Computed values

An O atom (bonded to 1 In, 1 Ga and 1 Zn; 3.31 Å from the defect) at interstitial H (charge -1; as H on metal; nearest metals Zn at 1.6 Å, Zn at 1.8 Å, Ga at 3.0 Å, Zn at 3.4 Å and Zn at 3.4 Å) in amorphous InGaZnO4 (cooled at 3 K/ps) was studied in DFT-r2SCAN (remark: not checked against measurements; a learned potential made the glass; usually not the lowest form at this charge; includes a lasting rearrangement of the glass; without the cell's charged background, about 0.2 eV higher per unit of positive charge; with the core hole its sign may differ), where its O 1s binding energy shift without final-state effects, relative to the O average in the defect-free film equals -0.04 eV and its initial-state O 1s core-level shift (CLS) from the same atom's binding energy in the pristine structure equals 0.01 eV.